Simulation summary

| crystal | case | theory | remark | ΔE_B(Ga 2p) with respect to the pristine-film Ga average [eV] |
|---|---|---|---|---|
| low-density amorphous InGaZnO4 (5.24 g/cm³) | Ga atom (neighbours O at 1.86, 1.89 and 1.91 Å; H at 1.63 Å; nearest metal Zn at 2.69 Å; 1.63 Å from the defect) at an O vacancy holding one H (charge -1; as H on metal; the missing O was bonded to 1 In, 1 Ga and 1 Zn; nearest metals In at 1.5 Å, Ga at 1.7 Å, Zn at 1.9 Å, Zn at 3.4 Å and Zn at 3.4 Å) | r2SCAN ΔSCF | not checked against measurements; a learned potential made the glass; metals trap two of the electrons, and in HSE06 such forms are almost never as stable as charge +1; without the cell's charged background, about 0.2 eV higher per unit of positive charge | -0.04 |